DFT results

diamond cubic Si (space group Fd-3m), O on Si's site, in the growth that favours it most, with chemical potentials relative to the elements of -4.53 eV for O and 0 eV for Si; r2SCAN with HSE06 band edges (remark: not checked against measurements); E_form at the VBM (q = 0) 4.07 eV; E_form at the VBM (q = -1) 4.96 eV; E_form at the VBM (q = -2) 6.44 eV; defect formation energy E^f for a mid-gap Fermi level 4.07 eV
alpha-tin monoxide (space group P4/nmm, #129), Mn_Sn defect, growth conditions chosen to minimise the dopant's formation energy, chemical potentials of -1.19 eV (Mn) and 0 eV (Sn) referenced to the elements; r2SCAN+rVV10 with HSE06 band edges (remark: an unsure finite-size correction; the defect may not keep this charge in a larger cell; not checked against measurements); E_form at the VBM (q = -1) 1.73 eV
HZO (HfZrO₄) (space group P2₁, #4), La_Zr defect, ordered alloy, under the most favorable growth conditions for the defect, Δμ_La = -8.08 eV and Δμ_Zr = -9.04 eV relative to the elemental phases; r2SCAN with HSE06 band edges + a polaron self-interaction correction (remark: not checked against measurements); E_form at the VBM (q = 0) 2.71 eV
MgO (space group Fm-3m), interstitial Cl, in the growth that favours it most, with chemical potentials relative to the elements of -1.2 eV for Cl; r2SCAN with HSE06 band edges (remark: a lower state may be missing; the guest may have taken a host atom's site; not checked against measurements); E_form at the VBM (q = +1) 4.78 eV; defect formation energy E^f for a mid-gap Fermi level 8.05 eV
monoclinic As2Se3 (space group P21/c), In on As's site, on the 4e site with 3 Se neighbours at a mean 2.42 Å, with the pure elements as reservoirs; HSE06 (remark: a lower state may be missing; not checked against measurements); E_form at the VBM (q = -1) 1.40 eV; E_form at the VBM (q = -2) 3.33 eV
argutite (germanium dioxide), P_O defect, at chemical potentials of 0 eV (P) and 0 eV (O) with respect to the elemental reference phases; r2SCAN with HSE06 band edges (remark: not checked against measurements); E_form at the VBM (q = +2) 2.99 eV; E_form at the VBM (q = +1) 5.21 eV; E_form at the VBM (q = 0) 7.70 eV; E_form at the VBM (q = -1) 11.26 eV
rhombohedral Sb2Te3 (space group R-3m), Zn on Sb's site, in the growth that favours it most, with chemical potentials relative to the elements of -1.07 eV for Zn and -0.33 eV for Sb; r2SCAN+rVV10 with HSE06 band edges + a hydrogenic model with r2SCAN's band mass (remark: an unsure finite-size correction; not checked against measurements); E_form at the VBM (q = 0) 0.50 eV
m-zirconia, Ru_Zr defect, each chemical potential set to the energy per atom of the pure element; HSE06 (remark: not converged with the cell's size; a hybrid suits this metal reservoir poorly; not checked against measurements); E_form at the VBM (q = +3) 6.32 eV
4H-silicon carbide (space group P6₃mc, #186), Nb_Si defect, site 2a, first shell 4 × C at 1.88 Å on average, in the dopant's best-case growth limit, with Nb at -1.28 eV and Si at -0.59 eV versus their elemental reference phases; r2SCAN with HSE06 band edges (remark: the defect may not keep this charge in a larger cell; not checked against measurements); E_form at the VBM (q = -2) 10.70 eV
cubic perovskite strontium titanate, Zn_Sr defect, growth conditions chosen to minimise the dopant's formation energy, chemical potentials of -2.18 eV (Zn) and -6.08 eV (Sr) referenced to the elements; r2SCAN with HSE06 band edges (remark: not checked against measurements); E_form at the VBM (q = +2) 0.12 eV; E_form at the VBM (q = 0) 1.46 eV; E_form at the VBM (q = -1) 5.55 eV; E_form at the VBM (q = -2) 9.09 eV; defect formation energy E^f for a mid-gap Fermi level 1.46 eV
FeSi-type ruthenium monosilicide, Bᵢ defect, at the chemical-potential limit giving the lowest formation energy, Δμ(B) = -0.06 eV (elemental reference); r2SCAN with HSE06 band edges + a hydrogenic model with r2SCAN's band mass (remark: an unsure finite-size correction; a lower state may be missing; not checked against measurements); E_form at the VBM (q = +2) 2.07 eV; E_form at the VBM (q = +1) 2.76 eV; E_form at the VBM (q = 0) 3.49 eV
monoclinic HfO2 (space group P21/c), interstitial Ru, in the growth that favours it most, with chemical potentials relative to the elements of 0 eV for Ru; r2SCAN with HSE06 band edges (remark: a lower state may be missing; the defect may not keep this charge in a larger cell; an unsure finite-size correction; not checked against measurements); E_form at the VBM (q = +6) -3.67 eV
ScAl₇N₈ (space group Cm, #8), Ru_Al defect, ordered alloy structure, 2a position with 4 bonds to N averaging 1.91 Å in the host, growth conditions minimizing the defect formation energy, μ − μ(element) = 0 eV for Ru and -2.23 eV for Al; r2SCAN with HSE06 band edges (remark: the host itself is unstable; the chemical potentials are unsure; the defect may not keep this charge in a larger cell; an unsure finite-size correction; not checked against measurements); E_form at the VBM (q = +4) -0.07 eV
Pb2ZrTiO6 (space group R3m), Nb on Zr's site, in the growth that favours it most, with chemical potentials relative to the elements of -4.46 eV for Nb and -6.26 eV for Zr; r2SCAN with HSE06 band edges (remark: not checked against measurements); E_form at the VBM (q = +1) -2.43 eV; E_form at the VBM (q = 0) 0.91 eV; E_form at the VBM (q = -1) 4.27 eV; defect formation energy E^f for a mid-gap Fermi level -0.49 eV
tetragonal PbTiO3 (space group P4mm), S on O's site, on the 1b site with 1 Ti neighbours at a mean 1.76 Å, in the growth that favours it most, with chemical potentials relative to the elements of -0.68 eV for S and -2.04 eV for O; r2SCAN with HSE06 band edges (remark: not checked against measurements); E_form at the VBM (q = +5) -0.28 eV; E_form at the VBM (q = +4) 0.12 eV; E_form at the VBM (q = +3) 0.53 eV; E_form at the VBM (q = +2) 0.99 eV; E_form at the VBM (q = +1) 1.34 eV; E_form at the VBM (q = 0) 1.81 eV
InAl₇N₈ (space group Cm, #8), Gd_Al defect, chemically ordered alloy, host site 2a with 4-fold N coordination, d_avg = 1.91 Å, μ_Gd = -3.45 eV and μ_Al = -3.06 eV vs. the elements; r2SCAN with HSE06 band edges (remark: not converged with the cell's size; the guest's 4f shell is frozen; not checked against measurements); E_form at the VBM (q = 0) 1.68 eV; E_form at the VBM (q = -1) 6.99 eV; defect formation energy E^f for a mid-gap Fermi level 1.68 eV